[PBE0@PBE] Si2CO6 (C2): calculated widest DOS gap near the Fermi level EF = 9.292 eV, calculated electronic gap between occupied and empty levels = 9.292 eV
[r2SCAN0] trigonal H₂Mg₄O₅ (P3̄m1, no. 164), neutral O vacancy (V_O) (site 3 of 3), 44-atom cell (remark: doubtful): calculated widest DOS gap near the Fermi level EF = 3.824 eV
[HSE] trigonal Ge (P3̄m1, no. 164), under -2% of biaxial strain in the (0001) plane: calculated widest DOS gap near the Fermi level EF = 0.565 eV, calculated electronic gap between occupied and empty levels = 0.565 eV
[GGA-PBE] elpasolite (AlF₆K₂Na), Ca on the Na site (Ca_Na), 1 in 4: calculated widest DOS gap near the Fermi level EF = 6.465 eV, calculated electronic gap between occupied and empty levels = 0.000 eV